MgNb2Ir2 (space group P4/mbm), W substituting for Nb, 1 in 12
functional: DFT-LDA
remark: doubtful: it includes the strain energy of another functional's geometry
substitution energy: 0.81 eV

TlSnCl3 (space group P-1), neutral Kr interstitial, 30-atom cell, from the pure elements
functional: rVV10
formation energy: 1.08 eV

HgK2GeSe4 (space group No. 121), substitutional I impurity at the Se site (ISe), 1 out of 16
functional: optB88-vdW
remark: doubtful: it includes the strain energy of another functional's geometry
substitution energy: -0.10 eV

Y2CN2O2 (space group No. 194), substitutional Al impurity at the C site (AlC), 1 out of 6
functional: GGA-PBEsol
remark: doubtful
net spin moment of the cell: 0.382 μB
largest spin moment on one atom: 0.061 μB